SnPt<sub>2</sub>Se<sub>6</sub> [C2/m], -0.5% axial strain in the [010] direction / rev-vdW-DF2 / hole effective mass m<sub>h</sub>* harmonically averaged over directions: 0.356 m₀ / strain-induced change in total energy: 0.213 meV/atom / uniaxial normal stress (compression negative): -0.561 GPa